First-principles data

Formula & Case & Method & Remark & Areal density of N-Al bonds from electrode to oxide [per nm²] & Mean length of N-Al bonds from electrode to oxide [Å] & Areal density of Ti-O bonds from electrode to oxide [per nm²] & Mean length of Ti-O bonds from electrode to oxide [Å] \\
\hline
a stack of amorphous Al2O3 between TiN(001) electrodes with 5.2 more O per nm² & interface 2 & DFT (r2SCAN) & one small model of the interface & 1.7 & 2.11 & 11.2 & 1.82 \\